Simulation summary

* Ir2Sc6O (P21/c, No. 14): r2SCAN meta-GGA (remark: metallic, and in good metals electrons carry most of the heat) electronic thermal conductivity from the Wiedemann–Franz law at 300 K 3.2 W/(m·K), bulk/shear modulus ratio 2.72, compressional wave velocity 4.64 km s⁻¹, transverse speed of sound 2.30 km s⁻¹, v_m 2.58 km s⁻¹, Debye temperature 290 K, amorphous limit of the lattice thermal conductivity 0.73 W/(m·K)
* ScLaS2 (R-3m, No. 166): r2SCAN meta-GGA (remark: metallic, and in good metals electrons carry most of the heat) electronic thermal conductivity from the Wiedemann–Franz law at 300 K 33 W/(m·K), bulk/shear modulus ratio 1.92, compressional wave velocity 5.70 km s⁻¹, transverse speed of sound 3.16 km s⁻¹, v_m 3.52 km s⁻¹, Debye temperature 378 K, amorphous limit of the lattice thermal conductivity 0.87 W/(m·K)
* Al3Cu2Ru (P4/mmm, No. 123): r2SCAN meta-GGA (remark: metallic, and in good metals electrons carry most of the heat) electronic thermal conductivity from the Wiedemann–Franz law at 300 K 110 W/(m·K), bulk/shear modulus ratio 1.73, compressional wave velocity 6.57 km s⁻¹, transverse speed of sound 3.75 km s⁻¹, v_m 4.17 km s⁻¹, Debye temperature 526 K, amorphous limit of the lattice thermal conductivity 1.4 W/(m·K)
* AgCu4Ti (F-43m, No. 216): r2SCAN meta-GGA (remark: metallic, and in good metals electrons carry most of the heat) electronic thermal conductivity from the Wiedemann–Franz law at 300 K 13 W/(m·K), bulk/shear modulus ratio 2.23, compressional wave velocity 5.32 km s⁻¹, transverse speed of sound 2.82 km s⁻¹, v_m 3.15 km s⁻¹, Debye temperature 397 K, amorphous limit of the lattice thermal conductivity 1.1 W/(m·K)
* SrLaAgIn (F-43m): r2SCAN meta-GGA (remark: metallic, and in good metals electrons carry most of the heat) electronic thermal conductivity from the Wiedemann–Franz law at 300 K 15 W/(m·K), bulk/shear modulus ratio 2.50, compressional wave velocity 3.25 km s⁻¹, transverse speed of sound 1.66 km s⁻¹, v_m 1.86 km s⁻¹, Debye temperature 177 K, amorphous limit of the lattice thermal conductivity 0.37 W/(m·K)
* Zr4SnC2Se (P-6m2): r2SCAN meta-GGA (remark: metallic, and in good metals electrons carry most of the heat) electronic thermal conductivity from the Wiedemann–Franz law at 300 K 25 W/(m·K), bulk/shear modulus ratio 1.50, compressional wave velocity 6.22 km s⁻¹, transverse speed of sound 3.69 km s⁻¹, v_m 4.09 km s⁻¹, Debye temperature 471 K, amorphous limit of the lattice thermal conductivity 1.1 W/(m·K)
* AgMg2Sc2 (I4/mmm, No. 139): r2SCAN meta-GGA (remark: metallic, and in good metals electrons carry most of the heat) electronic thermal conductivity from the Wiedemann–Franz law at 300 K 24 W/(m·K), bulk/shear modulus ratio 1.81, compressional wave velocity 5.15 km s⁻¹, transverse speed of sound 2.91 km s⁻¹, v_m 3.23 km s⁻¹, Debye temperature 344 K, amorphous limit of the lattice thermal conductivity 0.78 W/(m·K)
* PtRhMn2 (I4/mmm, No. 139): r2SCAN meta-GGA (remark: metallic, and in good metals electrons carry most of the heat) electronic contribution to the thermal conductivity (WF law, PBEsol, 300 K) 31 W/(m·K), bulk/shear modulus ratio 1.90, compressional wave velocity 4.85 km s⁻¹, transverse speed of sound 2.70 km s⁻¹, v_m 3.00 km s⁻¹, Debye temperature 369 K, amorphous limit of the lattice thermal conductivity 0.97 W/(m·K)
* ZrAuGa (P63mc): r2SCAN meta-GGA (remark: metallic, and in good metals electrons carry most of the heat) electronic thermal conductivity from the Wiedemann–Franz law at 300 K 14 W/(m·K), bulk/shear modulus ratio 1.97, compressional wave velocity 4.54 km s⁻¹, transverse speed of sound 2.50 km s⁻¹, v_m 2.79 km s⁻¹, Debye temperature 313 K, amorphous limit of the lattice thermal conductivity 0.76 W/(m·K)
* PtZr2Si2 (Immm, No. 71): r2SCAN meta-GGA (remark: metallic, and in good metals electrons carry most of the heat) electronic thermal conductivity from the Wiedemann–Franz law at 300 K 35 W/(m·K), bulk/shear modulus ratio 1.68, compressional wave velocity 6.07 km s⁻¹, transverse speed of sound 3.49 km s⁻¹, v_m 3.88 km s⁻¹, Debye temperature 450 K, amorphous limit of the lattice thermal conductivity 1.1 W/(m·K)
* Ir5Mn3 (Cmmm, No. 65): r2SCAN meta-GGA (remark: metallic, and in good metals electrons carry most of the heat) electronic contribution to the thermal conductivity (WF law, PBEsol, 300 K) 46 W/(m·K), bulk/shear modulus ratio 1.59, compressional wave velocity 5.19 km s⁻¹, transverse speed of sound 3.04 km s⁻¹, v_m 3.37 km s⁻¹, Debye temperature 418 K, amorphous limit of the lattice thermal conductivity 1.1 W/(m·K)
* InPd5S (P4/mmm, No. 123): r2SCAN meta-GGA (remark: metallic, and in good metals electrons carry most of the heat) electronic thermal conductivity from the Wiedemann–Franz law at 300 K 18 W/(m·K), bulk/shear modulus ratio 3.82, compressional wave velocity 4.52 km s⁻¹, transverse speed of sound 1.99 km s⁻¹, v_m 2.25 km s⁻¹, Debye temperature 267 K, amorphous limit of the lattice thermal conductivity 0.75 W/(m·K)
* ordered Zr0.5Ti0.5PdCuAl (P-4m2, No. 115): r2SCAN meta-GGA (remark: metallic, and in good metals electrons carry most of the heat) electronic thermal conductivity from the Wiedemann–Franz law at 300 K 16 W/(m·K), bulk/shear modulus ratio 3.43, compressional wave velocity 5.42 km s⁻¹, transverse speed of sound 2.48 km s⁻¹, v_m 2.80 km s⁻¹, Debye temperature 337 K, amorphous limit of the lattice thermal conductivity 0.95 W/(m·K)
* PtY2Te (R-3m, No. 166): r2SCAN+rVV10 (remark: metallic, and in good metals electrons carry most of the heat) electronic part of the thermal conductivity (WF law, r2SCAN, 300 K) 10 W/(m·K), bulk/shear modulus ratio 2.30, compressional wave velocity 3.86 km s⁻¹, transverse speed of sound 2.03 km s⁻¹, v_m 2.27 km s⁻¹, Debye temperature 226 K, amorphous limit of the lattice thermal conductivity 0.49 W/(m·K)
* Sr3Si5 (P-62m, No. 189): r2SCAN meta-GGA (remark: metallic, and in good metals electrons carry most of the heat) electronic thermal conductivity from the Wiedemann–Franz law at 300 K 8.8 W/(m·K), bulk/shear modulus ratio 1.31, compressional wave velocity 5.50 km s⁻¹, transverse speed of sound 3.38 km s⁻¹, v_m 3.73 km s⁻¹, Debye temperature 378 K, amorphous limit of the lattice thermal conductivity 0.79 W/(m·K)
* SnAu (Pnma, No. 62): r2SCAN meta-GGA (remark: metallic, and in good metals electrons carry most of the heat) electronic thermal conductivity from the Wiedemann–Franz law at 300 K 48 W/(m·K), bulk/shear modulus ratio 3.85, compressional wave velocity 3.00 km s⁻¹, transverse speed of sound 1.32 km s⁻¹, v_m 1.49 km s⁻¹, Debye temperature 158 K, amorphous limit of the lattice thermal conductivity 0.40 W/(m·K)